DFT results

When a-Ge-Se-Te (38 at.% Se and 15 at.% Te, balance Ge) is calculated with r²SCAN+rVV10 (remark: a learned potential made the glass), the dens. is 4.900 g/cm^3, the E is 26.1 GPa, the average number of nearest neighbors per atom is 2.91, the avg. bond length is 2.527 Å and the formation energy per atom (E_form) is -0.0795 eV atom⁻¹.